{"formula": "loss of neutral CO from RuF(CO)⁻ to form RuF⁻ in the gas phase", "xc": "ωB97M-V//ωB97X-D3(BJ)", "remark": "not checked against measurements", "dissociation energy at 0 K [eV]": 2.72}
{"formula": "the gas-phase dissociation TaF5(NHMe2)⁺ (in loosely held pieces) → TaF5⁺ + HNMe2", "xc": "ωB97M-V//ωB97X-D3(BJ)", "remark": "not checked against measurements", "dissociation energy at 0 K [eV]": 5.63}